Calculated properties

According to rev-vdW-DF2, CH₃OH* dissociation into CH₃O* + H* on the Ir(211) surface at an acac coverage of 1.6 nm⁻² (1.82 nm² cell, acac: acetylacetonate) (remark: not checked against measurements; the layer has a lower arrangement that the search missed; the search may have missed a lower arrangement of the layer) has an energy change of the surface reaction, each species adsorbed on its own of -0.48 eV.
According to r2SCAN on r2SCAN+rVV10 geometries, the reaction Zn-O + H2S → Zn-SH + H-O of one molecule with one Zn-O bond in amorphous InGaZnO4 (at one 2.01 Å bond picked as typical, with the attacked Zn bonded to 4 O, and the leaving O to 2 Zn and 2 In at angles of 107°, 118° and 127° to the bond) (remark: the same calculation in r2SCAN+rVV10 missed its lab check on reaction energies; a learned potential made the glass; other bonds change too; the search is unsure in glasses with a metal; the molecule falls apart with no barrier) has a product-state energy with the free molecule plus empty glass as the zero of energy (negative = more stable) of 2.34 eV.